When B on Si's site at the 90° Shockley partial in Si (Fd-3m) (Burgers vector 1/6⟨112⟩, line along ⟨110⟩, glide plane (111), core structure: glide set, with the single-period reconstruction, one defect per 15.4 Å of line) is calculated with HSE06 on r²SCAN geometries (remark: the same calculation in r2SCAN missed its lab check), the binding energy to the dislocation (positive if they attract, Fermi level 0.1 eV above the valence band) is 0.44 eV and the binding energy to the dislocation (positive if they attract, Fermi level 0.98 eV above the valence band) is 0.44 eV.